amorphous InGaZnO_x (In/Ga/Zn molar ratio 1/3/2), Ga atom (bonded to 4 O and 1 H; to 4 O without the defect; 1.96 Å from the defect) at an O vacancy holding one H (charge -1; as H on metal; the missing O was bonded to 2 Ga and 1 Zn; nearest metals Zn at 1.9 Å, Ga at 2.0 Å, Ga at 2.7 Å, Ga at 3.2 Å and In at 3.4 Å)
functional: DFT-r2SCAN
remark: not checked against measurements; a learned potential made the glass; metals trap two of the electrons, and in HSE06 such forms are almost never as stable as charge +1; without the cell's charged background, about 0.2 eV higher per unit of positive charge; with the core hole its sign may differ
initial-state Ga 1s core-level binding energy shift relative to the Ga average in the defect-free film: 0.02 eV
change in the atom's initial-state Ga 1s binding energy on introducing the defect: 0.13 eV

ZnO (wurtzite), In content 12.5% of cation sites, compensating cation vacancies 6.25% of cation sites, zero stress, one Zn39In6O48 special quasirandom structure (SQS), single-domain
functional: DFT-PBEsol
remark: not checked against measurements; the gap is narrow, which makes responses unsure
C11: 162 GPa
C12: 99 GPa
C13: 83 GPa
C33: 150 GPa
C44: 33 GPa

the gas-phase dissociative ionization e⁻ + Si(NMe2)(OH) → Si(OH) + NMe2⁺ + 2 e⁻
functional: r2SCAN-D4//ωB97X-D3(BJ)
remark: not checked against measurements; a ground state's spin is unsure; the ion is taken intact, though it has a lower isomer
thermodynamic threshold (T = 0 K): 12.39 eV

near-interfacial O_i defect in an a-Al2O3/a-InGa3Zn2O8 stack, 0.9 Å into the amorphous InGa3Zn2O8 from interface 2, bonded to 1 Al + 1 In + 1 O at charge +2, bonded to 1 Ga + 1 In + 1 Zn at charge -2, Fermi level at the VBM of amorphous InGa3Zn2O8, against O2 molecules
functional: HISS
remark: one site in one model; includes a wider rearrangement of the stack; the defect moves or rebonds away from this site; not converged with the cell's size; its depth differs with its charge; not checked against measurements
defect formation energy E_f for q = -1: 3.99 eV
defect formation energy E_f for q = -2: 5.39 eV

wurtzite aluminum nitride (P6_3mc), boron-silicon pair (B_Al–Si_Al), charge-state-specific ground-state geometry
functional: DD-r2SCAN
remark: not checked against measurements
charge-state transition level (0/1-) referenced to the VBM: 5.83 eV
d(ET − EV)/dp, 0/-1 level: 17 meV/GPa
pressure coefficient of EC − ε(0/-1): 26 meV/GPa

aqueous conversion of [Zn(CH5N)(H2O)5]²⁺ (octahedral, singlet, ligand bound by 1 amine N) to [Zn(CH5N)(H2O)3]²⁺ (tetrahedral, singlet, ligand bound by 1 amine N), balanced by liquid water; ligand, in any protonation state: methylamine
functional: r2SCAN-D4/SMD//B3LYP-D4 with no outer waters
remark: not checked against measurements
standard Gibbs free energy change at 25 °C: 22.6 kJ mol⁻¹

a-SiO2 on a-InGaZnO4, Si atom (bonded to 1 H at 1.53 Å and 3 O at 1.60 to 1.61 Å; bonded to the added H; 1.2 Å into the amorphous SiO2 from the interface) at an O vacancy with added H (charge +1; 0.4 Å into the amorphous SiO2 from the interface) in a stack
functional: r2SCAN ΔSCF on HSE06 geometries
remark: atoms' shifts narrowly missed their lab check; one small model of the interface; the frozen core made Si's shifts 12% too large in test molecules
silicon 2p binding energy minus its average over the interior of the amorphous SiO2 lacking the defect: -0.35 eV

reaction Ru(cod)(CO)3(g) + 10 H2(g) → Ru(s) + 3 CO(g) + 8 CH4(g), cod: 1,5-cyclooctadiene
functional: rev-vdW-DF2
remark: this method missed its lab check, putting depositions too far uphill
ΔE_rxn (electronic): -5.62 eV
ΔG_rxn (200 °C, each gas at 1 bar): -5.40 eV
ΔG_rxn (300 °C, each gas at 1 bar): -5.60 eV
ΔG_rxn (400 °C, each gas at 1 bar): -5.76 eV

electron-induced dipolar dissociation of gaseous SiH2(NH2)2 into H⁻ and SiH(NH2)2⁺
functional: B2GP-PLYP-D3(BJ)//ωB97X-D3(BJ)
remark: not checked against measurements
thermodynamic threshold (T = 0 K): 9.17 eV

polar orthorhombic (Pca21) Hf0.5Zr0.5O2 with Al on 12.5% of the cation sites and Ta on 12.5% of the cation sites, stress-free, one quasi-random Hf12Zr12Al4Ta4O64 cell, uniform polarization reversal with the polar and spacer layers swapping roles
functional: HSE06 on r2SCAN+rVV10 geometries
calculated band gap (at the transition state): 5.47 eV

amorphous In-Ga-Zn oxide (In:Ga:Zn = 3:1:2), O atom (bonded to 1 In, 1 Ga and 1 Zn at 1.84 to 2.06 Å), defect-free, quenched sample 5
functional: r2SCAN with semicore states
remark: such values missed their lab check; a learned potential made the glass
¹⁷O quadrupole coupling constant (C_Q): 5.59 MHz

W_Se in free-standing monolayer 2H-WSe2 under 2% biaxial tensile strain
functional: r2SCAN+rVV10 + spin-orbit coupling
remark: such values missed their lab check
charge-state transition level (0/1-) referenced to the VBM: 0.99 eV
charge-state transition level (0/1-) under the CBM: 0.18 eV
CTL (0/-1) w.r.t. vacuum: -4.18 eV

reaction RhFCl(g) + e⁻ → RhCl⁻(g) + F(g)
functional: CCSD(T)//ωB97X-D3(BJ)
remark: not checked against measurements
thermodynamic threshold (T = 0 K): 2.47 eV

monoclinic hafnia (P2_1/c), interstitial gold diffusion, path: the lowest for long-range travel, charge +3
functional: DFT-r2SCAN
remark: a rival form or path lies close; not checked against measurements
activation volume for migration (positive when the barrier increases with pressure): 5.3 Å³
∂Em/∂ε_biax in the (001) plane, tensile strain positive: -60 meV/%
strain coefficient of the migration energy under uniaxial tension along [100]: 97 meV/%

isolated F⁰–Rb⁰ atom pair, pair energy minus the sum of the isolated-atom energies, lowest state found
functional: scalar-relativistic Hartree-Fock
remark: not checked against measurements
pair interaction energy at an interatomic distance of 0.45 Å: 942.8 eV
pair interaction energy at an interatomic distance of 0.5 Å: 704.2 eV
pair interaction energy at an interatomic distance of 0.6 Å: 413.1 eV
pair interaction energy at an interatomic distance of 0.7 Å: 243.5 eV
pair interaction energy at an interatomic distance of 0.8 Å: 142.9 eV
pair interaction energy at an interatomic distance of 0.9 Å: 85.27 eV

NH2* → NH* + H* on the Si-terminated C54-TiSi2(111) surface
functional: harmonic transition-state theory on optB88-vdW//rev-vdW-DF2
remark: the same calculation in rev-vdW-DF2 missed its lab check on barriers
decadic logarithm of the forward rate coefficient in s⁻¹ at 200 °C: 2.8
decadic logarithm of the forward rate coefficient in s⁻¹ at 300 °C: 4.6
decadic logarithm of the forward rate coefficient in s⁻¹ at 400 °C: 5.9
log10 kb (s⁻¹ per site, unit coverages) at 300 °C: 3.8